First-principles data

2nd intermediate in Zr-O cleavage with HF2⁻(aq) as the etching species and the Zr(OH)3-OZr(OH)3 cluster standing in for ZrO2, 3 further explicit waters, etchant at 1 mol/L, a path on which the metal first binds the new group; at this point: with the bond whole and a new group other than water on the metal by ωB97M-V/SMD//B3LYP-D4 -> Wiberg bond index of the Zr–O bond to the leaving group 0.40